Calculated properties

formula	symmetry	observed	method	result
half-Heusler VFeSb	-	-	GGA-PBEsol	Poisson's ratio ν_H in the Hill approximation 0.334; polycrystalline longitudinal elastic wave velocity v_l 5.756 km s⁻¹; polycrystalline shear wave velocity 2.874 km s⁻¹; elastic Debye temperature θ_D 383.8 K
BeCdSeTe	No. 160	-	PET-OMat-S (machine-learned potential)	average volume per atom 21.5 Å³ per atom
ReO3-type AlF3	-	AlF3 (hexagonal, R-3c): formation enthalpy = -1510.4 kJ/mol (298 K)	GGA-PBE	heat of formation -3.49 eV atom⁻¹
CuPt-ordered InP0.5As0.5	-	-	LDA	bulk modulus B_0 64 GPa